Crystal, Space group, System, Theory, Remark, Result, measured
CuInSn, R-3m, -, PET-OMat-S (machine-learned potential), -, bulk elastic modulus 56 GPa, -
Zr6N5O, No. 12, -, MACE-MPA-0 (machine-learned potential), -, ΔH_f -1.88 eV/atom, -
ZnAl4GeN6, Cm, "neutral N vacancy (site 3 of 4), 36-atom cell, from the pure elements", r2SCAN meta-GGA, -, formation enthalpy 4.27 eV, -
AuCaSb, -, "slab model of the (10-10) surface, ca. 8 Å thick, outermost gold exchanged for mercury", r2SCAN meta-GGA, -, workfunction 4.56 eV, -
Al2Ti6N, No. 164, "Ge replacing Al, 1/6 substitution", DFT (PBEsol), -, energy of substitution -0.71 eV, -
AlPt13Pd2, P4/mmm, far pair, BEEF-vdW, doubtful: it includes the strain energy of another functional's geometry, E(pair) − E(isolated defects) 0.135 eV, -
Mn2CoAl, F-43m, "Mg substituting for Al, 1 in 8", BEEF-vdW, "doubtful: the moment doesn't fit the electron count, so bands are partly filled on this k-mesh", calculated energy separation between the highest filled and lowest empty states 0.000 eV, -
CrTi2Si2, No. 127, -, DFT (PBEsol), -, ΔH_f -0.68 eV/atom, -
Al4Ni2HfY(010) surface, No. 38, thickness t = 6.1 Å, DFT (PBEsol), -, DOS near E_F (about ±0.2 eV) 0.782 states/eV per atom, -
Sn2Al3PtCa3, No. 189, -, r2SCAN meta-GGA, -, a 7.278 angstrom; c lattice constant 4.420 angstrom; D_calc 5.190 g/cm3; mean nearest-neighbour (NN) spacing 2.857 angstrom; minimum distance between any two atoms 2.725 angstrom, -
Bi2BaO4, No. 12, "isolated sheet, 1L", HISS+SOC, -, calculated smallest valence-to-conduction band gap at the same k-point 4.642 eV, -
Ba2S, No. 129, "Se replacing S, 1/8 substitution", WC, -, DOS near E_F (about ±0.4 eV) 0.646 states/eV per atom, -
In3Se4(110) surface, No. 12, thickness t = 11.4 Å, HISS, -, calculated energy gap 0.00 eV, "In3Se4 (phase not stated): optical gap = 0.55 eV (approximate, self-doped n-type)"
ZnTa2O6, P42/mnm, -, r2SCAN meta-GGA, doubtful, CBM effective mass 1.44 m₀, -
Ni2ZrSi2, No. 139, "Cu replacing Ni, 1/10 substitution", MACE-MPA-0 (machine-learned potential), -, energy of substitution 0.82 eV, -
Ba3Sc2Bi4, C2/m, -, PET-OMat-S (machine-learned potential), -, bulk elastic modulus 22 GPa, -